Calculated properties

TiCo$_7$ (Fm$\bar{3}$m) by r2SCAN-L (remark: doubtful) => net magnetization 1.2 μB per atom
Co8Ni (I4/mmm) by HSE06 => calculated energy gap 0.0 eV
Cd$_3$Zn$_5$Te$_8$ (R3m), at 6 GPa by r2SCAN => calculated min. direct gap 1.566 eV
Ba$_2$ZrGeO$_6$ (P4/mmm) by r2SCAN => enthalpy of formation -3.0 eV atom⁻¹
Co$_5$PdAl$_6$ (Cmmm), +1% uniaxial strain parallel to [010] by PET-OMat-S (machine-learned potential) => total energy per atom referenced to zero strain 0.596 meV atom⁻¹, applied uniaxial stress (σ > 0 for tension) 1.646 GPa
InLaPd2 (R-3m) by r2SCAN => average DOS within approximately ±0.2 eV of the Fermi level 0.515 states/eV per atom, mean Fermi speed 6.020 10⁵ m/s
SrAg$_4$Zn (P$\bar{6}$m2), +2% (0001) biaxial strain by SevenNet-0 (machine-learned potential) => total energy per atom referenced to zero strain 3.783 meV atom⁻¹, average in-plane normal stress (+ tensile, − compressive) 1.345 GPa
Cu$_2$ZnSnS$_4$ (Aem2) by PBEsol => average DOS within approximately ±0.4 eV of the Fermi level 0.262 states/eV per atom, E − E(I$\bar{4}$ ordering) 74.22 meV atom⁻¹